isolated Ti center in HfO2:Ti for Δμ(O) = −4 eV by VASP (HSE06 single points, Freysoldt) => thermal trap depth of the first electron 1.90 eV, optical trap depth of the first electron 2.69 eV, binding energy 0.000 eV